MgMoN2 (P63/mmc), ε_biax = +4.5% in the (10-10) plane; r2SCAN+D3(BJ); energy relative to the unstrained structure: 65.85 meV/atom; average in-plane normal stress (+ tensile, − compressive): 22.61 GPa